First-principles data

The (10$\bar{1}$) surface of monoclinic TlAgZn$_{14}$S$_{16}$ (Cm) was studied in r2SCAN (remark: may be polar), where its specific surface energy equals 0.7 J/m^2.
The (001) surface of tetragonal YGeS (P4/nmm) was studied in r²SCAN+rVV10, where its specific surface energy equals 0.7 J/m^2.
Within r²SCAN+rVV10, the (10$\bar{1}$) surface of triclinic SrSb$_{3}$S$_{3}$Br$_{5}$ (P1) is found to have a specific surface energy of 0.2 J/m^2.
Within r2SCAN, the (11$\bar{2}$0) surface of rhombohedral Mg$_{13}$AlTe$_{7}$Se$_{7}$ (R3) is found to have a specific surface energy of 0.5 J/m^2.
Within PBEsol, the (001) surface of tetragonal Ru$_{5}$ZnAl$_{7}$ (I4mm) is found to have a specific surface energy of 1.1 J/m^2.
The (119) surface of orthorhombic ZrGa$_{2}$Ge (Amm2) was studied in r2SCAN, where its specific surface energy equals 1.3 J/m^2.
Within r²SCAN+rVV10, the (100) surface of Ag2SiSe3 (Cmc21) is found to have a specific surface energy of 0.2 J/m^2.
Within r2SCAN, the (111) surface of monoclinic ordered Hf$_{0.5}$Ti$_{0.5}$O$_{2}$ (P2/c) is found to have a specific surface energy of 1.4 J/m^2.
Within r2SCAN, the (21$\bar{3}$0) surface of hexagonal Zr$_{3}$Mo$_{2}$Si$_{3}$C (P6$_{3}$/mcm) is found to have a specific surface energy of 2.2 J/m^2.
The (111) surface of tetragonal Fe$_{5}$Pt$_{4}$Au (P4/m) was studied in r2SCAN, where its specific surface energy equals 2.1 J/m^2.
The (001) surface of monoclinic RbTlGaAlS$_{4}$ (C2/c) was studied in r2SCAN, where its specific surface energy equals 0.2 J/m^2.
The (101) surface of orthorhombic Ag$_{2}$SnTe$_{3}$ (Imm2) was studied in r²SCAN+rVV10, where its specific surface energy equals 0.4 J/m^2.
Within r2SCAN, the (211) surface of tetragonal Mo$_{2}$RuB$_{2}$ (P4/mbm) is found to have a specific surface energy of 2.6 J/m^2.
The (011) surface of monoclinic Sr$_{12}$GdBi$_{10}$Cu$_{12}$ScS$_{36}$ (Pm) was studied in r2SCAN, where its specific surface energy equals 0.4 J/m^2.
Within r2SCAN, the (112) surface of tetragonal HfTaSi (I4/mmm) is found to have a specific surface energy of 2.2 J/m^2.
Within r2SCAN, the (100) surface of monoclinic Ti$_{7}$CuAl$_{4}$ (Pm) is found to have a specific surface energy of 2.0 J/m^2.
Within r²SCAN+rVV10, the (0001) surface of trigonal HgSbP (P3m1) is found to have a specific surface energy of 0.4 J/m^2.
Within r2SCAN, the (001) surface of cristobalite-type PON (I2$_{1}$2$_{1}$2$_{1}$) is found to have a specific surface energy of 1.4 J/m^2.
Within r²SCAN+rVV10, the (121) surface of orthorhombic CsSnBr3 (Pnma) (remark: perhaps lowered by a distortion) is found to have a specific surface energy of 0.2 J/m^2.
The (0001) surface of trigonal LiTlBaMgCrO$_{4}$(PO$_{4}$)$_{2}$ (P$\bar{3}$) (no spin) was studied in r²SCAN+rVV10, where its specific surface energy equals 0.2 J/m^2.
The (10$\bar{1}$0) surface of hexagonal ordered Ge$_{0.2}$Si$_{0.8}$C (P6$_{3}$mc) was studied in r²SCAN+rVV10, where its specific surface energy equals 2.7 J/m^2.
The (0001) surface of rhombohedral Bi$_{10}$Se$_{3}$ (R$\bar{3}$m) was studied in r²SCAN+rVV10, where its specific surface energy equals 0.3 J/m^2.
Within r2SCAN, the (110) surface of orthorhombic ZrVB$_{4}$ (Pbam) is found to have a specific surface energy of 2.9 J/m^2.
The (102) surface of tetragonal In$_{4}$Sb$_{3}$Se (I$\bar{4}$2m) was studied in r²SCAN+rVV10, where its specific surface energy equals 0.4 J/m^2.